Simulation summary

Au₅GaSn₄ (P1, No. 1) was studied in PBEsol, where its electronic DOS in a window of about ±0.4 eV centered on the Fermi energy equals 0.387 states/eV per atom.
La6As3BiSb2 (C2/m) was studied in BEEF-vdW, where its electronic DOS in a window of about ±0.4 eV centered on the Fermi energy equals 0.181 states/eV per atom.
Within PBEsol, AuSb (Pnma, No. 62) is found to have an electronic DOS in a window of about ±0.4 eV centered on the Fermi energy of 0.385 states/eV per atom.
LaYAg₂ (Fm3̄m, No. 225) was studied in r2SCAN, where its electronic DOS in a window of about ±0.4 eV centered on the Fermi energy equals 0.843 states/eV per atom.